Computed values

[TM] SrPt3Cu2 (space group P6/mmm): V/N = 17.1 A^3/atom
[PET-OMAD-S (machine-learned potential)] BeHg2Cd2S5 (space group Imm2, no. 44) (remark: without LO-TO splitting): highest Γ-point phonon frequency = 498 cm⁻¹
[r²SCAN] Cd2HgS2Te (space group I-4m2): CBM effective mass = 0.07 m0
[HSE06] Li3PO4 (space group I-42m): lowest optical phonon frequency at Γ (imaginary shown as negative) = 251.7 cm⁻¹
[GGA-PBEsol] Zr4Cu3In (space group P4/mmm, no. 123) (remark: without LO-TO splitting): highest Γ-point phonon frequency = 220 cm⁻¹
[MACE-MPA-0 (machine-learned potential)] TiVMoCu (space group F-43m): lowest optical phonon frequency at Γ (imaginary shown as negative) = 159.7 cm⁻¹
[GW (G0W0 from r2SCAN)] SrC2 (space group P4_2/mnm, no. 136): theoretical E_gap = 4.20 eV
[SevenNet-0 (machine-learned potential)] Be2Zn3SSe4 (space group R3m, no. 160): B0 = 66 GPa
[PET-MAD-S 1.6 (machine-learned potential)] Mg2GaAsN4 (space group Pmn21): formation energy from the elements = -0.67 eV atom⁻¹
[HSE12s] Ag2CuAuGa8 (space group I4/mmm): density of states within about 0.4 eV of the Fermi energy = 0.270 states/eV per atom
[r²SCAN] MnNi2CuN (space group P4/mmm, no. 123) (remark: not the ground state): lowest optical phonon frequency at Γ (imaginary shown as negative) = 133.8 cm⁻¹
[r2SCAN0] Hf3N4 (space group C2/m, no. 12): theoretical lowest direct bandgap = 2.862 eV [expt.: Hf3N4 (cubic Th3P4 type, I-43d): band gap 1.8 eV (nearly direct; spectroscopy combined with theory, soft X-ray spectroscopy)]
[mBEEF] HgSc2Se4 (space group P-42m, no. 111): CBM effective mass = 0.26 m0
[r²SCAN] Mg2SeTe (space group P4/mmm, no. 123): energy per atom referenced to the R3m structure = 72.55 meV atom⁻¹
[SevenNet-0 (machine-learned potential)] Ba2V2Se2OF2 (space group I4/mmm, no. 139), [100] axis strained uniaxially by +0.75% (remark: not the ground state): lowest optical phonon frequency at Γ (imaginary shown as negative) = -191.6 cm⁻¹
[OFR2] ZrOSe (space group P4/nmm): theoretical lowest direct bandgap = 0.741 eV
[AM05] TiPtSi (space group P6_3mc, no. 186): density of states within about 0.2 eV of the Fermi energy = 0.336 states/eV per atom
[r²SCAN] epsilon1-Cu3Ge, +3% isotropic strain within the (010) plane: V/N = 12.7 A^3/atom
[PET-OMat-S (machine-learned potential)] Nb4InGeN2 (space group P-6m2, no. 187): Voigt–Reuss–Hill shear modulus = 71.90 GPa, Hill-averaged Young's modulus = 187.7 GPa, elastic stiffness coefficient c11 = 222.6 GPa, elastic stiffness coefficient c12 = 91.87 GPa, elastic stiffness coefficient c13 = 148.1 GPa, elastic stiffness coefficient c33 = 255.6 GPa
[HSE06] La2Cu (space group Pnnm, no. 58) (remark: doubtful: it relaxed to a cell whose proportions differ from the given one's by over 8%): theoretical E_gap = 0.00 eV
[LDA] TiPd5Sb (space group P4/mmm, no. 123): V/N = 16.0 A^3/atom
[SG4] α-VIr, [010] axis strained uniaxially by -1.2%: lowest optical phonon frequency at Γ (imaginary shown as negative) = 124.7 cm⁻¹
[GGA-PBEsol] MgZrZnSn (space group Pmmm, no. 47): bulk resistivity at room temperature = 11.0 μΩ·cm
[WC] WC-type ZrTe, [11-20] axis strained uniaxially by +1.5%: lowest optical phonon frequency at Γ (imaginary shown as negative) = 200.1 cm⁻¹
[QSGW] H (space group Pa-3), at 3 GPa: theoretical E_gap = 14.56 eV [expt.: H2 (solid, P63/mmc) at ambient pressure: band gap 15.0 eV (solid molecular hydrogen)]
[HSE06] HfTi2N2 (space group Immm), at 7.5 GPa: theoretical E_gap = 0.00 eV
[LDA] FeB-type LaSi: density of states within about 0.2 eV of the Fermi energy = 0.884 states/eV per atom
[PET-OMAD-S (machine-learned potential)] In3P2Sb (space group I-4m2, no. 119), under 1 GPa pressure: V/N = 27.7 A^3/atom
[r²SCAN] Mg3RhGa2 (space group Immm, no. 71), [100] axis strained uniaxially by -1%: longest Rh–neighbour distance in the first coordination sphere = 2.723 angstrom
[HSE06] CdCu (space group P4/mmm, no. 123): lowest optical phonon frequency at Γ (imaginary shown as negative) = 153.9 cm⁻¹
[GGA-PBEsol] Pd5PtCu2 (space group I4/mmm, no. 139): density of states within about 0.4 eV of the Fermi energy = 0.971 states/eV per atom, Voigt–Reuss–Hill shear modulus = 68.25 GPa, Hill-averaged Young's modulus = 184.4 GPa, highest zone-center phonon frequency of the computed cell = 266.0 cm⁻¹, mixing energy relative to Pd3Cu and Pt3Cu in the Pm-3m structure = -5.542 meV atom⁻¹, Poisson's ratio (Voigt–Reuss–Hill average) = 0.351
[HSE06] Ag2HgSiSeTe3 (space group Cm, no. 8): density ρ = 6.208 g/cm³, ⟨dNN⟩ = 2.529 angstrom, lattice parameter a = 8.905 angstrom, b lattice parameter = 8.768 angstrom, c = 7.583 angstrom, β (conventional cell) = 125.0 degrees